Computed values

We ran r²SCAN+rVV10 on monoclinic InTe$_2$ in C2/m, monoclinic and found that its V$_{zz}$(In) is 5.69 ×10²¹ V/m², its indium electric field gradient (EFG) asymmetry parameter is 0.09, its In NQCC (absolute value) is 106 MHz and its max. NQR freq. (In) is 17.7 MHz. When monoclinic BaAg$_2$Al$_3$ in C2/m, monoclinic is calculated with r²SCAN, the V$_{zz}$(Ba) is -4.46 ×10²¹ V/m², the barium electric field gradient (EFG) asymmetry parameter is 0.43, the Ba NQCC (absolute value) is 25.4 MHz and the max. NQR freq. (Ba) is 13.1 MHz. We ran r²SCAN on monoclinic Cm$_3$Re$_2$O$_{10}$ in C2/m, monoclinic and found that its V$_{zz}$(Re) is 14.9 ×10²¹ V/m², its rhenium electric field gradient (EFG) asymmetry parameter is 0.06, its Re NQCC (absolute value) is 697 MHz and its max. NQR freq. (Re) is 209 MHz. We ran r²SCAN on monoclinic Sr$_2$Fe$_2$Si$_2$C in C2/m, monoclinic and found that its V$_{zz}$(Sr) is 1.09 ×10²¹ V/m², its strontium electric field gradient (EFG) asymmetry parameter is 0.36, its Sr NQCC (absolute value) is 8.04 MHz, its max. NQR freq. (Sr) is 1.33 MHz, its V$_{zz}$(Fe) is -2.05 ×10²¹ V/m² and its iron electric field gradient (EFG) asymmetry parameter is 0.11. When tetragonal La$_2$Sc$_2$CSb$_2$ in I4/mmm, tetragonal is calculated with r²SCAN, the V$_{zz}$(La) is -8.00 ×10²¹ V/m², the lanthanum electric field gradient (EFG) asymmetry parameter is 0.00, the La NQCC (absolute value) is 39.9 MHz, the max. NQR freq. (La) is 8.54 MHz, the V$_{zz}$(Sc) is -10.3 ×10²¹ V/m² and the scandium electric field gradient (EFG) asymmetry parameter is 0.10. When orthorhombic CsYMnSe$_3$ in Cmcm, orthorhombic is calculated with r²SCAN+rVV10, the V$_{zz}$(Cs) is 5.74 ×10²¹ V/m², the cesium electric field gradient (EFG) asymmetry parameter is 0.32, the Cs NQCC (absolute value) is 0.476 MHz, the max. NQR freq. (Cs) is 0.101 MHz, the V$_{zz}$(Y) is 3.31 ×10²¹ V/m² and the yttrium electric field gradient (EFG) asymmetry parameter is 0.41. When triclinic Sr$_4$HfZr$_3$O$_{12}$ in P$\bar{1}$, triclinic is calculated with r²SCAN, the V$_{zz}$(Hf) is 2.90 ×10²¹ V/m², the hafnium electric field gradient (EFG) asymmetry parameter is 0.46, the Hf NQCC (absolute value) is 236 MHz and the max. NQR freq. (Hf) is 49.5 MHz. We ran r²SCAN+rVV10 on monoclinic AgGaTeSe in Cc, monoclinic and found that its V$_{zz}$(Te) is -30.1 ×10²¹ V/m², its tellurium electric field gradient (EFG) asymmetry parameter is 0.70, its V$_{zz}$(Se) is -17.2 ×10²¹ V/m² and its selenium electric field gradient (EFG) asymmetry parameter is 0.88.